When ordered Sc0.5In0.5N (space group Pm, monoclinic) is calculated with PBEsol, the shortest distance from N to its first shell of neighbours is 2.212 Å and the longest distance from N to its first shell of neighbours is 2.339 Å.

When ordered Sc0.75In0.25N (space group C2/m, monoclinic) is calculated with PBE, the shortest distance from N to its first shell of neighbours is 2.221 Å and the longest distance from N to its first shell of neighbours is 2.346 Å.

When ordered Ge1.5Si1.5N4 (space group C2, monoclinic) is calculated with PBEsol, the shortest distance from N to its first shell of neighbours is 1.736 Å and the longest distance from N to its first shell of neighbours is 1.873 Å.

When InAl5N6 (space group Cm, monoclinic) is calculated with PBEsol, the shortest distance from N to its first shell of neighbours is 1.844 Å and the longest distance from N to its first shell of neighbours is 2.145 Å.

When Y2Sc2InN5 (space group I4mm, tetragonal) (ε_biax = +2% in the (001) plane) is calculated with PBEsol (remark: doubtful), the shortest distance from N to its first shell of neighbours is 2.200 Å.

When HfZr2Nb2N5 (space group R3m, rhombohedral) is calculated with r2SCAN (remark: doubtful: the k-mesh, or the interpolation on it, may be too coarse), the shortest distance from N to its first shell of neighbours is 2.217 Å and the longest distance from N to its first shell of neighbours is 2.310 Å.

We ran PBE on ordered SnGe0.5Si1.5N4 (space group Pm, monoclinic) and found that its shortest distance from N to its first shell of neighbours is 1.731 Å and its longest distance from N to its first shell of neighbours is 2.058 Å.

We ran PBE on Sc4InN5 (space group C2/m) and found that its shortest distance from N to its first shell of neighbours is 2.211 Å and its longest distance from N to its first shell of neighbours is 2.341 Å.

We ran r2SCAN on HfTi6N7 (space group C2/m, monoclinic) and found that its shortest distance from N to its first shell of neighbours is 2.072 Å and its longest distance from N to its first shell of neighbours is 2.212 Å.

When Zr2Mo5CrN8 (space group P2/m, monoclinic) is calculated with r2SCAN, the shortest distance from N to its first shell of neighbours is 2.071 Å and the longest distance from N to its first shell of neighbours is 2.274 Å.

We ran PBEsol on ordered MgGe0.5Si0.5N2 (space group Pc, monoclinic) and found that its shortest distance from N to its first shell of neighbours is 1.749 Å and its longest distance from N to its first shell of neighbours is 2.110 Å.

When YInB2N4 (space group Cm, monoclinic) is calculated with PBE, the shortest distance from N to its first shell of neighbours is 1.431 Å and the longest distance from N to its first shell of neighbours is 2.088 Å.

When InGaN2 (space group Cm) is calculated with PBEsol, the shortest distance from N to its first shell of neighbours is 1.929 Å and the longest distance from N to its first shell of neighbours is 2.182 Å.

When magnesium germanium nitride (MgGeN2) (space group P3m1, trigonal) (+1% biaxial (0001) strain at constant perpendicular cell length) is calculated with PBEsol (remark: doubtful), the shortest distance from N to its first shell of neighbours is 1.763 Å.

When In6PNAs2Sb2 (space group Cm, monoclinic) is calculated with r2SCAN, the shortest distance from N to its first shell of neighbours is 2.197 Å and the longest distance from N to its first shell of neighbours is 2.376 Å.

When ordered Si2.5Ge0.5N4 (space group Pm, monoclinic) is calculated with PBEsol, the shortest distance from N to its first shell of neighbours is 1.724 Å and the longest distance from N to its first shell of neighbours is 1.844 Å.